compound; system; functional; TS C···H distance (bond cleavage) [Å]; imaginary frequency of the transition state (magnitude, rigid slab) [cm-1]; Bader charge on the adsorbate in the transition state (net) [e]; ZPE correction to Ea,fwd [eV]
the reaction CH3CH2I* → CH2CH2I* + H* on Ir(111) precovered with 2.9 PF3 per nm²; 1.03 nm² cell; rev-vdW-DF2; 1.47; 874; 0.35; -0.15